HfZr$_2$TaN$_4$ [P3m1] / r2SCAN / V/N: 11.5 Å^3/atom
Ba2HgO2Cl2 [C2/m] / DSH / theoretical smallest valence-to-conduction band gap at the same k-point: 7.204 eV